Simulation summary

| formula | case | functional | remark | result |
|---|---|---|---|---|
| substitutional Ru at the Ni site 4.0 Å below the Ni/Si-terminated NiSi(111) surface | axes b < a < c | rev-vdW-DF2 | - | perpendicular height of ruthenium measured from the outermost atoms of the clean surface -3.92 angstrom; displacement Δr of Ru from its nominal lattice site 0.06 angstrom; Ru–Si NN distance 2.33 angstrom; Ru–Ni NN distance 2.72 angstrom; Bader charge on Ru -1.03 e; maximal displacement magnitude among host atoms 0.11 angstrom |
| dissociation of adsorbed CH3C(CH)C(CH2)CH2 into adsorbed CH3C(C)C(CH2)CH2 and H on Ru(10-15) | - | harmonic transition-state theory on optB88-vdW//rev-vdW-DF2 | the same calculation in rev-vdW-DF2 missed its lab check on barriers | base-10 logarithm of the forward reaction rate constant in s⁻¹ at 200 °C 11.9; base-10 logarithm of the forward reaction rate constant in s⁻¹ at 300 °C 12.2; base-10 logarithm of the forward reaction rate constant in s⁻¹ at 400 °C 12.3; log10(k_rev/s⁻¹) at 300 °C, per site at unit coverages 5.5 |
| bare Mo(110) | tetrakis(dimethylamido)zirconium adsorbed, 1.12 nm² cell | r2SCAN+rVV10 | crowded by its periodic images | shift in the slab cell's dipole moment caused by adsorption (positive end towards vacuum counted as positive) 1.03 e Å; ΔWF upon adsorption -1.70 eV; ZPE correction to E_ads 0.02 eV; harmonic ΔS of adsorption at 250 °C and 1 bar -298 J/(mol K) |
| dissociation of adsorbed SiHBr into SiBr* and H* on Si-terminated t-MoSi2(112) (tetragonal) | - | harmonic transition-state theory on r2SCAN+rVV10//rev-vdW-DF2 | the same calculation in rev-vdW-DF2 missed its lab check on barriers; the barrier may be too low, as DFT didn't follow the whole path | base-10 logarithm of the forward reaction rate constant in s⁻¹ at 200 °C 6.1; base-10 logarithm of the forward reaction rate constant in s⁻¹ at 300 °C 7.3; base-10 logarithm of the forward reaction rate constant in s⁻¹ at 400 °C 8.1 |
| the gas-phase dissociation GeCl(OH)2 → Ge(OH)2 + Cl | - | ωB97M-V//ωB97X-D3(BJ) | not checked against measurements | dissociation energy at 0 K 1.79 eV |
| amorphous InGaZnO4 (cooled at 270 K/ps) | Ga atom (bonded to 4 O; 3.47 Å from the defect) at an O vacancy (charge +2; the missing O was bonded to 1 In, 1 Ga and 1 Zn; nearest metals Zn at 2.1 Å, In at 2.5 Å, Ga at 3.0 Å, Ga at 3.1 Å and Ga at 3.5 Å) | LAK on r2SCAN geometries | such values missed their lab check; a learned potential made the glass | ⁷¹Ga quadrupole coupling constant (C_Q) -22.6 MHz |
| isolated neutral Ca–Ta diatomic system | lowest electronic state found, relative to the separate atoms | scalar-relativistic Hartree-Fock | not checked against measurements | potential energy of interaction with the atoms 0.7 Å apart 618.6 eV; potential energy of interaction with the atoms 0.8 Å apart 373.9 eV; potential energy of interaction with the atoms 0.9 Å apart 232.5 eV |
| CuCl2 surface with (001) orientation | reaction Cu(N2H4)* + 2 Cl* → Cu vacancy + CuCl2(N2H4)(g) at a top Cu atom (originally bonded to 4 Cl), 1.67 nm² cell | RPBE//r2SCAN+rVV10 | not checked against measurements; a lower magnetic state may exist; a state may be metastable; its electronic state is in doubt | desorption energy (E_des) of the etch product 0.29 eV |
| Si2H6 adsorbed on Si-terminated ZrSi2(021) (axes c < a < b) | - | RPBE//rev-vdW-DF2 | the same calculation in rev-vdW-DF2 missed its lab check; a pose with a barely broken bond is lower; some starts fell apart, so it may be short-lived | binding energy to the surface (negative if bound) 0.39 eV; energy of formation from SiH4(g) and H2(g) 0.51 eV |
| Si(110) surface with each topmost Si atom bonded to one H atom | etch step (*Si)SiF3 + H2O(g) → *SiH + SiF3(OH)(g) (H2O breaking the last Si-Si back bond; once the site has reacted with 2 HF), 1.25 nm² cell | transition-state theory on HSE06-D3(BJ)//r2SCAN+rVV10 with a CCSD(T) cluster correction | r2SCAN+rVV10 missed its lab check on barriers | log base 10 of the number of barrier crossings per second per open site from the gas at 25 °C and 1 Torr -16.8; log base 10 of the number of barrier crossings per second per open site from the gas at 250 °C and 1 Torr -8.9; log base 10 of the number of barrier crossings per second per open site from the gas at 600 °C and 1 Torr -4.5; log10 of the forward rate constant (s⁻¹) at 25 °C, starting from the adsorbed reactant -10.8 |
| adsorbed Ta(CH3O)2 on Al-terminated Al3Ta(110) | - | rev-vdW-DF2 | - | net charge of the adsorbed species by Bader analysis -0.51 e; work function change upon adsorption at one adsorbate per 1.4 nm² -0.40 eV; top harmonic vibrational frequency of the adsorbed species 3011 cm-1 |
| a-In-Ga-O (cation ratio In:Ga = 1:1) | 12 O atoms (those within 4 Å of the defect) at an O vacancy (charge +2; the missing O was bonded to 2 In and 1 Ga; nearest metals In at 2.1 Å, Ga at 2.5 Å, In at 2.6 Å, In at 3.2 Å and In at 3.3 Å) | r2SCAN | not checked against measurements; a learned potential made the glass; includes a lasting rearrangement of the glass; without the cell's charged background, about 0.2 eV higher per unit of positive charge | average O 1s XPS binding-energy shift (initial-state approximation, referenced to the same atoms without the defect) 0.20 eV |